Compound, Functional, Remark, "Surface-diffusion hop rate per path, second-lowest-barrier direction, 25 °C [s⁻¹]", "Surface-diffusion hop rate per path, second-lowest-barrier direction, 100 °C [s⁻¹]", "Surface-diffusion hop rate per path, second-lowest-barrier direction, 250 °C [s⁻¹]", "Surface-diffusion hop rate per path, second-lowest-barrier direction, 400 °C [s⁻¹]"
a single Sb adatom on W(211), transition-state theory on RPBE with PBEsol's prefactor, the same calculation in r2SCAN+rVV10 missed its lab check on barriers, 1.9e-08, 0.00019, 7.1, 2400
a single S adatom on bare AlN(10-10), transition-state theory on r2SCAN+rVV10, this method missed its lab check on barriers, 3.5e-12, 3.6e-07, 0.18, 270
a single V adatom on Ru(10-10), transition-state theory on r2SCAN+rVV10 with PBEsol's prefactor, this method missed its lab check on barriers; the slab's magnetism may be an artefact, 9.4e-05, 0.18, 940, 110000
individual Cr atom on an uncovered NiAl(110) substrate, transition-state theory on RPBE with r2SCAN+rVV10's prefactor, the same calculation in r2SCAN+rVV10 missed its lab check on barriers, 4.5e+06, 6.1e+07, 1.2e+09, 6.3e+09
individual Pt atom on an uncovered RuO₂(110) substrate, transition-state theory on rev-vdW-DF2, the same calculation in r2SCAN+rVV10 missed its lab check on barriers; the search for paths was incomplete; a saddle lies slightly off the traced path, 0.0018, 2.0, 5900, 500000